2H-AlN, complex of a Be dopant on an Al site and a vacancy on the N sublattice, charge +1, spin 1/2, about Cs symmetry, nucleus: N with 4 Al at 1.84 to 1.91 Å, 1.84 Å from the atom with the most spin, mean of 2 alike by HSE06 → ¹⁴N A-tensor eigenvalue of smallest magnitude 4.74 MHz, principal component of A(¹⁴N) with the second-largest magnitude 4.77 MHz, largest-magnitude principal value of the ¹⁴N hyperfine tensor 9.46 MHz, core-polarization correction to the ¹⁴N Fermi-contact hyperfine coupling -1.36 MHz
wurtzite GaN [P63mc], Sn on Ga's site next to a vacancy of Ga, charge +1, spin 3/2, about Cs symmetry, nucleus: N with 3 Ga at 1.93 to 1.94 Å, with the most spin, mean of 2 alike by HSE06 (remark: the ground state is unsure) → ¹⁴N A-tensor eigenvalue of smallest magnitude -1.01 MHz, principal component of A(¹⁴N) with the second-largest magnitude -1.07 MHz, largest-magnitude principal value of the ¹⁴N hyperfine tensor 37.9 MHz, core-polarization correction to the ¹⁴N Fermi-contact hyperfine coupling -13.3 MHz
baddeleyite-type HfO$_2$, complex of a N dopant on an O site and a Zr dopant on a Hf site, charge 0, spin 1/2, on the O site with 3 Hf at a mean 2.08 Å, about C1 symmetry, nucleus: N with 2 Hf at 2.10 to 2.11 Å and 1 Zr at 2.19 Å, part of the defect and with the most spin by HSE06 (remark: this charge is never the stable one) → ¹⁴N A-tensor eigenvalue of smallest magnitude -19.7 MHz, principal component of A(¹⁴N) with the second-largest magnitude -20.6 MHz, largest-magnitude principal value of the ¹⁴N hyperfine tensor 88.3 MHz, core-polarization correction to the ¹⁴N Fermi-contact hyperfine coupling -36.4 MHz
BN [F-43m], B on N's site, charge -1, spin 1/2, about C3v symmetry, nucleus: N with 4 B at 1.55 to 1.57 Å, 2.64 Å from the atom with the most spin, mean of 3 alike by HSE06 → ¹⁴N A-tensor eigenvalue of smallest magnitude 3.13 MHz, principal component of A(¹⁴N) with the second-largest magnitude 3.14 MHz, largest-magnitude principal value of the ¹⁴N hyperfine tensor 8.58 MHz, core-polarization correction to the ¹⁴N Fermi-contact hyperfine coupling -1.26 MHz
beta-Si$_3$N$_4$, Pd dopant on a Si site, charge -2, spin 1, about Cs symmetry, nucleus: N with 3 Si at 1.74 to 1.76 Å, 3.0 Å from the atom with the most spin by HSE06 → ¹⁴N A-tensor eigenvalue of smallest magnitude 1.55 MHz, principal component of A(¹⁴N) with the second-largest magnitude 1.64 MHz, largest-magnitude principal value of the ¹⁴N hyperfine tensor 4.21 MHz, core-polarization correction to the ¹⁴N Fermi-contact hyperfine coupling -0.72 MHz